Simulation summary

formula & symmetry & system & functional & remark & result \\
\hline
MgAlGaO4 & Imma & - & DD-RSH-CAM & - & theoretical bandgap 7.66 eV \\
cubic SnMg$_4$GeO$_8$ & F$\bar{4}$3m & - & rigid-ion Morse (force field) & - & polycrystalline shear wave velocity 3.722 km s⁻¹; Debye temperature from elastic constants 557.4 K \\
orthorhombic Sc$_2$SiS & Cmcm & Si-site Ge (GeSi), 1 in 8 & DFT-PBEsol & - & ΔE$_{sub}$ 0.05 eV \\
Mg2Rh9Zn & P4/mmm & Ru substituting for Rh (site 1 of 4), 1 in 36 & DFT-HSE06 & - & N(E) within ~0.4 eV of E$_F$ 0.680 states/eV per atom \\
Mn5Si3-type Zr$_5$Si$_3$ & - & Si-site Ga (GaSi), 1 in 12 & DFT (LDA) & doubtful: it includes the strain energy of another functional's geometry & ΔE$_{sub}$ 0.76 eV \\
rhombohedral WSTe & R3m & 2D slab, 2 layers & HISS & doubtful & valence band maximum below the vacuum level 4.07 eV \\
rhombohedral Zn$_3$Mg$_4$O$_7$ & R$\bar{3}$m & Zn-site In (InZn) (site 1 of 2), 11.1% In & DFT-r2SCAN & - & unit cell dimension a 3.020 Å; unit-cell edge length c 51.88 Å; mean dopant–neighbour distance over the 6 closest atoms 2.214 Å; volumetric strain based on volume per atom 3.024 % \\
tetragonal NpOI & P4/nmm & I-site Te (TeI), 1 in 8 & rVV10 & doubtful & N(E) within ~0.4 eV of E$_F$ 1.151 states/eV per atom; spin polarisation in the vicinity of the Fermi level 99.98 % \\
hexagonal InNiY & P$\bar{6}$2m & (10$\bar{1}$0) surface plane, 19.1 Å film & DFT-PBEsol & - & E$_{surf}$ 1.56 J/m^2 \\
orthorhombic HgAg$_2$SiS$_4$ & Pmn2$_1$ & Hg-site Zn (ZnHg), 1 in 4 & PBE0-1/3 & - & theoretical width of the largest electronic gap close to E$_F$ 3.209 eV; theoretical HOMO-LUMO energy gap ΔE$_{HL}$ 3.209 eV \\
orthorhombic Sn$_2$SSe & Pmc2$_1$ & 2D slab, 4 layers & r2SCAN+rVV10 & - & mean nearest-neighbour (NN) spacing 2.661 Å; thickness between the outermost atoms 20.01 Å; mean layer spacing 5.691 Å \\
RhSbSe4 & C2/m & sheet, 2 layers & DFT (LDA) & - & valence band maximum below the vacuum level 5.74 eV \\
orthorhombic InNiCoSb & Pmma & neutral B in an interstitial position ($\mathrm{B_{i}}$), 32-atom cell & DFT-HSE06 & - & N(E) within ~0.4 eV of E$_F$ 0.321 states/eV per atom; spin polarisation in the vicinity of the Fermi level 2.28 %; maximum local spin moment 1.674 μ_B \\
tetragonal Sn$_2$AlPt$_9$ & P4/mmm & - & HISS & - & N(E) within ~0.4 eV of E$_F$ 0.300 states/eV per atom \\
tetragonal WMoTa$_2$N$_2$ & P4mm & - & DFT-r2SCAN & - & N(E) within ~0.4 eV of E$_F$ 0.225 states/eV per atom; energy of mixing ΔE$_{mix}$ (reference states: TaMoN and TaWN, both in space group P4/nmm) -1.494 meV/atom \\
Rh2MoWO10 & Pmm2 & - & DFT (LDA) & doubtful: it includes the strain energy of another functional's geometry & formation energy per atom -1.83 eV atom⁻¹ \\
orthorhombic InTa$_2$Se$_2$S$_2$ & Imm2 & (100) surface plane, 6.8 Å film & r2SCAN+SOC & - & valence band maximum below the vacuum level 4.46 eV \\
Mg2YPd4Al & R-3m & (11-20) surface, 4.5 Å film & HISS & - & work function φ 3.57 eV \\
UCu2Ge2 & I4/mmm & (100) surface, 4.0 Å film & HSE12 & - & N(E) within ~0.2 eV of E$_F$ 0.276 states/eV per atom; spin polarisation in the vicinity of the Fermi level 1.07 %; maximum local spin moment 2.682 μ_B \\
monoclinic AlGa$_2$Fe$_6$ & C2/m & neutral Al on the Ga site (AlGa), 27-atom cell, from the pure elements & BEEF-vdW & doubtful: it includes the strain energy of another functional's geometry & E$_f$ -0.35 eV \\
tetragonal NiCaSi$_3$ & I4mm & - & HISS & - & N(E) within ~0.4 eV of E$_F$ 0.220 states/eV per atom \\
monoclinic SnVHfS$_6$ & Cm & 2D slab, 2 layers & HSE06+D3(BJ) & - & magnetic moment 0.11 μB per atom \\
La2CrO6 & C2/c & (001) surface, 12.0 Å film & DFT-r2SCAN & - & valence band maximum below the vacuum level 5.21 eV \\
InAl2Sb3 & Imm2 & (010) surface, 13.3 Å film & TPSS & - & electron affinity χ 4.08 eV \\
TiPd & - & (010) film, about 11 Å thick (on the ordered crystal's own axes), with Au for the outermost Pd & DFT-HSE06 & - & theoretical bandgap 0.00 eV \\
trigonal MoWTa$_2$C$_4$ & P3m1 & (11$\bar{2}$0) surface plane, 5.9 Å film & DFT-HSE06 & - & theoretical bandgap 0.00 eV \\
beta′-Mg$_9$Si$_5$ & - & Si-site Ru (RuSi) (site 1 of 3), 1 in 10 & DFT-r2SCAN & - & unit cell dimension a 7.171 Å; unit-cell edge length c 12.14 Å; mean dopant–neighbour distance over the 9 closest atoms 2.698 Å; volumetric strain based on volume per atom -0.391 % \\
monoclinic Zr$_6$Ba$_2$O$_{13}$ & C2/m & neutral O vacancy (VO) (site 1 of 7), 42-atom cell, from the pure elements & SevenNet-0 (machine-learned potential) & doubtful: it relaxed to a cell whose proportions differ from the given one's by over 8% & E$_f$ 5.69 eV \\
cubic Co$_4$Mn$_3$Ti & Im$\bar{3}$m & - & DFT-r2SCAN & doubtful & magnetic moment 1.65 μB per atom \\
orthorhombic CdCa$_2$O$_3$ & Immm & (001) surface plane, 5.0 Å film & HSE06+BSE & - & binding energy of the lowest Q = 0 exciton 1.160 eV \\
orthorhombic NiRhNb & Amm2 & (010) surface plane, 5.4 Å film & DFT-r2SCAN & - & mean nearest-neighbour (NN) spacing 2.527 Å; film thickness measured between the outermost atomic centers 3.539 Å; minimum atomic pair distance r$_{min}$ 2.465 Å \\
Sb2SeTe2 & C2/m & - & HSE06+D3 & - & mean layer spacing 10.11 Å \\